Simulation summary

formula; space group; case; functional; remark; result
W(110) (clean surface); -; inhibitor layer of 1,3-diisopropylimidazol-2-ylidene (bound by IiPr → C9H15N2* + ½ H2), cell footprint 1.48 nm²; RPBE//r2SCAN+rVV10; r2SCAN+rVV10 missed its lab check on layers' densities and losses; "reaction energy per added molecule (from 0 to 0.7 per nm²) -0.90 eV; reaction energy per added molecule (from 0.7 to 1.3 per nm²) -0.52 eV; reaction energy per added molecule (from 1.3 to 2 per nm²) 2.02 eV"
(2×1)-reconstructed Ge(100) surface with each dimer capped by one SH and one H and all SH on the same side of the row; -; band of the Ge-H stretch of GeH bonded to three Ge (4 modes per cell), cell covering 1.3 square nanometres; DFT-PBEsol; -; harmonic wavenumber (intensity-weighted mean) 2010 cm-1
amorphous InGaZnO₄ with a low mass density of 4.75 g cm⁻³; -; In atom (bonded to 5 O at 2.09 to 2.18 Å), pristine, quenched model 6; LAK on r2SCAN geometries; "such values missed their lab check, which had only other elements; a learned potential made the glass"; quadrupole coupling C_Q of ¹¹⁵In 115 MHz
Ga1 N1; -; Si dopant on a N site, q = 0, point group Cs, approximately C_3v; DFT (r2SCAN); -; "mean distance from Si to 4 Ga neighbours (for the defect's Si) 2.231 Å; net spin moment 1 μB"
gas-phase ion-pair formation e⁻ + GeH3(iPr) → GeH2(iPr)⁺ + H⁻ + e⁻; -; -; r2SCAN-D4//ωB97X-D3(BJ); not checked against measurements; thermochemical threshold energy at 0 K 9.92 eV
polar orthorhombic (Pca21) ZrO2 with Lu on 12.5% of the cation sites and Ta on 12.5% of the cation sites; -; stress-free, one quasi-random Zr24Lu4Ta4O64 cell, uniform polarization reversal through the tetragonal structure; r2SCAN+rVV10; not checked against measurements; "switching barrier 40.1 meV per formula unit; energy of the reversed state relative to the start, with the dopants left in place -0.8 meV per formula unit; spontaneous polarization (half the charge switched along c) 53.4 μC/cm²"
first transition state in the aqueous cleavage of the Al-O bond of Al(OH)2(H2O)-OAl(OH)2(H2O) (a cluster model of Al2O3) by H2O2 (keeping its O-O bond); -; "3 further explicit waters, etchant at 1 mol/L, a path on which the metal first binds the new group; at this point: Al-O forms"; B3LYP-D4/C-PCM; -; "Al-O distance (bond to the leaving group) 1.798 Å; magnitude of the imaginary frequency 65 cm-1; Al-O distance (forming bond) 2.798 Å; angle between the forming bond and the bond to the leaving group 78 degrees"
rhombohedral ordered PbZr₀.₅Ti₀.₅O₃; R3m; Sn dopant on a Ti site; hybrid DFT (HSE06); -; "distance from the Sn atom to its nearest neighbour, O (charge 0) 2.02 Å; displacement of the Sn atom from the lattice site (charge 0) 0.09 Å"
amorphous In-Ga-Zn oxide (In:Ga:Zn = 10:1:1); -; "O atom (bonded to 3 In and 1 Ga; 3.55 Å from the defect) at interstitial H (charge -1; as H on metal; nearest metals In at 1.8 Å, In at 1.9 Å, Ga at 3.1 Å, Ga at 3.3 Å and In at 3.3 Å)"; LAK on r2SCAN geometries; "such values missed their lab check; a learned potential made the glass; usually not the lowest form at this charge; includes a lasting rearrangement of the glass"; quadrupole coupling C_Q of ¹⁷O -1.74 MHz
adsorbate-free Ru(0001) surface; -; ordered monolayer of the carboxylic acid C5H10O2 (R-COOH → RCOO* + ½ H2, R = butyl); r2SCAN+rVV10 on rev-vdW-DF2 geometries; this kind of calculation missed its lab check; packing density with the lowest energy per molecule (out of 3.97, 4.54 and 5.29) 4.54 molecules/nm²
the reaction C2H4* → CH2CH* + H* on Al-terminated Al3Ti(110); -; -; harmonic transition-state theory on RPBE//rev-vdW-DF2; -; "log10 of the backward rate constant in s⁻¹ (300 °C, per site at unit coverages) 8.8; log10 of the reaction probability per collision from the gas (300 °C) -11.7"
Li-In co-doped wurtzite ZnO with 16.7% Li and 16.7% In on the cation sites; -; no applied stress, one SQS realization with cell contents Zn₃₂Li₈In₈O₄₈; DFT (LDA); not checked against measurements; "lattice constant a 3.244 Å; lattice constant c 5.099 Å"
missing oxygen atom in amorphous In-Zn oxide with an In-to-Zn atomic ratio of 1:5; -; 150-atom model no. 3; HSE06 + transition-state theory with r2SCAN prefactors; "a learned potential made the glass; not checked against measurements; corrected for the glass's own relaxation; a lower path may be missing"; "log10 of the defect's diffusivity in cm²/s (charge +2, at 100 °C) -17.2; log10 of the defect's diffusivity in cm²/s (charge +2, at 200 °C) -13.9; log10 of the defect's diffusivity in cm²/s (charge +2, at 300 °C) -11.7; log10 of the defect's diffusivity in cm²/s (charge +2, at 400 °C) -10.2"
cubic Al1 As1; F4̄3m; Zn on Al's site at the intrinsic stacking fault on (111), net charge -1 e; PBEsol on r2SCAN geometries; not checked against measurements; "segregation energy (on the site nearest the fault plane, negative if bound, from the side of the polar fault on which the guest's energy is lower) 0.035 eV; segregation energy (on the lowest site near the fault, negative if bound, from the side of the polar fault on which the guest's energy is lower) 0.004 eV"
bare TiN(100); -; inhibitor layer of methoxytrimethylsilane (bound by SiMe3(OMe) → SiC4H11O* + ½ H2), 1.78 nm² cell; optB88-vdW//r2SCAN+rVV10; "r2SCAN+rVV10 missed its lab check on layers' densities and losses; its electronic state is in doubt; this layer may not form"; saturation coverage (until sites run out or further molecules gain over 0.5 eV less than the first) 2.2 molecules per nm²
oxygen vacancy in amorphous In–Ga–Zn–O (In:Ga:Zn = 1:3:6); -; 154-atom model no. 5; HSE06 (relaxed in HSE06) + transition-state theory with r2SCAN prefactors; "a learned potential made the glass; not checked against measurements"; "activation energy of the defect's diffusivity (charge +2, 100 to 400 °C) 1.61 eV; log10 of the diffusivity's Arrhenius prefactor in cm²/s (charge +2, 100 to 400 °C) -1.1"
orthorhombic Ni1 Ta1 Te2; Pmna; r2SCAN-optimized geometry, lattice parameters a > b > c; LAK + Boltzmann transport with a constant mean free path; "not checked against measurements; without dispersion, so weakly bound layers or chains may lie too far apart"; "transverse orbital magnetoresistance Δρ/ρ (averaged over three axes, with field times mean free path at 100 T nm) 2.8 %; transverse orbital magnetoresistance Δρ/ρ (averaged over three axes, with field times mean free path at 1000 T nm) 64 %; longitudinal orbital magnetoresistance Δρ/ρ (averaged over three axes, with field times mean free path at 100 T nm) 0.68 %; longitudinal orbital magnetoresistance Δρ/ρ (averaged over three axes, with field times mean free path at 1000 T nm) 11 %"
SiF₃–OSi(OH)₃ in an aqueous environment; -; unreacted, with the bond to be attacked shown as a dash; ωB97M-V/SMD//B3LYP-D4; -; "Si-O Wiberg bond order (bond to the leaving group) 0.79; intrinsic atomic orbital charge on the central Si 2.16 e; intrinsic atomic orbital charge on the leaving O -1.03 e; HOMO energy -11.769 eV; LUMO energy (may be a diffuse state) 0.443 eV"
NH adsorbed on Pt(111); -; 1.29 nm² of surface per periodic cell; RPBE//rev-vdW-DF2; "the surface itself rearranges; may be far too high, as forms that rebuild the surface were set aside"; mean formation energy per adsorbate (13.2 per nm², against NH3(g) and H2(g)) 2.18 eV
N on O's site in a stack of amorphous HfO2 and amorphous SiO2 between TiN(001) electrodes with 1.7 more O per nm²; -; 10.5 Å from the electrode's outer plane at interface 1 (with the amorphous HfO2) and 1.7 Å from the boundary between the oxides, in the amorphous HfO2, at a site bonded to 3 Hf, 8.6×10¹³ per cm²; DFT (r2SCAN); "one site in one model; the charge is unsure"; charge state at the electrode's Fermi level -1 e
monoclinic ordered Hf₀.₅Zr₀.₅O₂; P2₁; C dopant on a Zr site, ordered alloy, at the chemical-potential limit that minimizes the defect formation energy, μ_C = -1.89 eV and μ_Zr = -9.04 eV referenced to the elements; r2SCAN with HSE06 band edges; not checked against measurements; "formation energy with Fermi level at valence band top (charge +4) -0.75 eV; formation energy with Fermi level at valence band top (charge +3) -0.13 eV; formation energy with Fermi level at valence band top (charge +2) 0.54 eV; formation energy with Fermi level at valence band top (charge 0) 2.11 eV; formation energy with Fermi level at valence band top (charge -1) 6.87 eV; formation energy with Fermi level at valence band top (charge -2) 10.15 eV"
non-crystalline In–Ga–Zn oxide with [In]:[Ga]:[Zn] = 1:3:2; -; "O atom (neighbours Ga at 1.83 Å (which has 4 O), Ga at 1.88 Å (3 O), Ga at 1.90 Å (4 O); 3.08 Å from the defect) at an O vacancy holding one H (charge 0; as H on metal; the missing O was bonded to 3 Ga; nearest metals Ga at 1.9 Å, Ga at 1.9 Å, Ga at 2.0 Å, Ga at 3.3 Å and Ga at 3.3 Å)"; LAK on r2SCAN geometries; "a learned potential made the glass; it may ionize in a larger cell; this form is never the stable one in HSE06"; "net s spin on the atom (in its PAW sphere) 0.009 electrons; net p spin on the atom (in its PAW sphere) 0.040 electrons"
ferroelectric orthorhombic ZrO₂; -; Hf dopant on a Zr site, chemical potentials referenced to the elemental phases; rev-vdW-DF2 with HSE06 band edges; not checked against measurements; "formation energy with Fermi level in mid gap -0.10 eV; most stable charge with Fermi level in mid gap 0.00 e"
reaction Al(CH3CH(CH2)CH3)3(g) + CoCp(CO)2(g) → CoAl(s) + CpH(g) + CH3CH(CH3)CH3(g) + 2 CH3C(CH2)CH3(g) + 2 CO(g); -; -; ωB97M-V with measured sublimation enthalpies and rev-vdW-DF2's formation energy of the solid; this method missed its lab check; reaction enthalpy at 298 K -0.52 eV
O at an interstitial site in amorphous In-Ga-Zn oxide (In:Ga:Zn = 3:1:2 at. ratio); -; at a site where it rests at charge 0 as a peroxide ion, with O bonded to Zn at 2.02 Å, and O bonded to Zn at 1.93 Å, Ga at 1.98 Å, In at 2.39 Å; hybrid DFT (HSE06); "a learned potential made the glass; not checked against measurements, and a related check on crystals missed; the RPA puts such levels lower in energy; one site in one model"; transition level below conduction band (0/-2) 0.82 eV
polar o-HfO₂ with 6.25% of the cations replaced by Ti; -; (001) film, +2% biaxial strain, Hf₃₀Ti₂O₆₄ SQS cell, single domain, axis 1 = long axis, axis 3 ∥ P (fluorite reference); DFT (LDA); not checked against measurements; "elastic constant C44 87 GPa; elastic constant C55 71 GPa; elastic constant C66 116 GPa"
TaN; P-62m; F trapped at a vacancy of N, F next to 5 Ta; PBEsol on rescaled r2SCAN geometries; not checked against measurements; "binding energy of interstitial F to the vacancy (positive if they attract, without zero-point energy) 0.26 eV; binding energy of interstitial F to the vacancy (positive if they attract, with zero-point energy from r2SCAN) 0.31 eV"
α-cristobalite SiO₂(101) slab bearing 4.9 single silanols (≡Si-OH) per square nanometer of surface; -; band of the torsion of OH bonded to Si (one mode per cell) at the reacting site after the step O-H* + SiMe2(NMe2)2 → O-SiMe2(NMe2)* + HNMe2, cell covering 1.6 square nanometres; rev-vdW-DF2; "such values missed their lab check in r2SCAN+rVV10; the product may have lower forms"; harmonic wavenumber 1049 cm-1
pseudomorphic Mg film on the bare TiN(100) surface; -; 1 ML thick; r2SCAN+rVV10; -; "work function 3.07 eV; shortest distance from the first layer to substrate N 2.15 Å; magnitude of the top layer's Hirshfeld spin moment per atom 0.00 μB"
CH₃C(CH₂)(CH₃)NH₂(ads) → CH₃C(CH)(CH₃)NH₂(ads) + H(ads) on the Ir(111) surface; -; -; harmonic transition-state theory on RPBE//rev-vdW-DF2; -; "log10 of the forward rate constant in s⁻¹ (200 °C) 8.9; log10 of the forward rate constant in s⁻¹ (300 °C) 9.7; log10 of the forward rate constant in s⁻¹ (400 °C) 10.2; log10 of the backward rate constant in s⁻¹ (300 °C, per site at unit coverages) 7.2"
Mo(110) (clean surface); -; "reaction iPrOH → OiPr* + H* (by O-H scission; iPrOH = isopropanol), cell footprint 1.12 nm²"; r2SCAN+rVV10; -; "O-H distance at the transition state (a bond that the reaction breaks) 1.18 Å; lower bound on the transition state's imaginary frequency 1099 cm-1; zero-point correction to the transition-state energy (relative to the separated reactants) -0.17 eV"
a-HfO₂ (6.7 OH/nm²); -; "reaction C4H12NOSi* + H2O → C4H13NOSi + OH* at a full inhibitor layer of bis(dimethylamino)dimethylsilane (bound by SiMe2(NMe2)2 + H* → SiC4H12N* + C2H7N; 1.7 per nm²), cell footprint 1.19 nm²"; rev-vdW-DF2//r2SCAN+rVV10; "r2SCAN+rVV10 missed its lab check on layers' densities and losses; one patch of a glass that a learned potential made"; "activation barrier (from the adsorbed state) 0.56 eV; transition-state energy (relative to the separated reactants) -0.01 eV; reaction energy (from the separated reactants to the adsorbed products) -0.01 eV; reaction energy (from the separated reactants to the separated products) 0.94 eV; desorption energy of the gaseous product 0.95 eV"